First-principles data

β-lithium metatitanate was studied in an optimally tuned hybrid, where its theoretical E_gap equals 5.41 eV.

Within r²SCAN+rVV10, half-Heusler ScPtSb is found to have a total magnetic moment per atom of 0.00 Bohr magnetons per atom.

monoclinic As1 Sb3 Te3 [P21/m, #11] was studied in r²SCAN+rVV10, where its total magnetic moment per atom equals 0.00 Bohr magnetons per atom.

Within HSE06, rhombohedral Rb3 Se1 Ta1 Te3 [R3m, #160] is found to have a theoretical direct gap Eg^dir of 2.14 eV.